Q: What does ωB97M-V/C-PCM//B3LYP-D4 give for the aqueous cleavage of the Si-N bond of SiF3-NHSiH3 (a cluster model of silicon nitride) by acetic acid (associative pathway, 3 additional explicit waters, etchant concentration 1 mol/L) (remark: this method missed its lab check; no saddle was found, so a constrained structure stands in for it; in ωB97M-V/SMD it lies below a neighboring minimum, so is no barrier from that side)?
A: The first transition-state free energy referenced to the reactants at infinite separation (silicon–oxygen bond formation, 25 °C) is 26.3 kJ/mol.

Task: estimate the ωB97M-V/SMD//B3LYP-D4 result for the aqueous cleavage of the Si-H bond of Si-H at a corner of a ten-atom cage cut from silicon and capped with H, as on a (111) face (a cluster model of silicon) by water (model with 3 extra explicit waters, reacting associatively in pure water) (remark: this method missed its lab check; in ωB97M-V/SMD it lies below a neighboring minimum, so is no barrier from that side).
Answer: G(TS1) − ΣG(isolated reactants) at 25 °C (Si–O bond formation and 2 H transfers) 114.3 kJ/mol